DFT results

| Formula | Symmetry | Theory | Volume per atom [Å³ per atom] |
|---|---|---|---|
| BaGa2PbO6 | R-3 | PBEsol | 16 |